compound  system  method  remark  mean absolute ¹¹⁵In quadrupolar coupling constant C_Q averaged over 7 quenched samples [MHz]  mean absolute ¹¹⁵In quadrupolar coupling constant C_Q (minimum of 7 quenched samples) [MHz]  highest per-sample mean magnitude of the ¹¹⁵In nuclear quadrupole coupling constant C_Q across 7 quenched samples [MHz]  sample-to-sample 1σ of the mean ¹¹⁵In quadrupolar coupling strength C_Q, 7 quenched samples [MHz]
amorphous In-Ga-Zn-O (In:Ga:Zn = 2:1:3)  defect-free  HSE06 on r2SCAN geometries  such values missed their lab check, which had only other elements; a learned potential made the glass  212  191  239  16